DFT results

orthorhombic CaNi2Si4Y in No. 38 | r²SCAN | dip position in the reflection spectrum 690 nm | dip reflectivity R_dip 40 %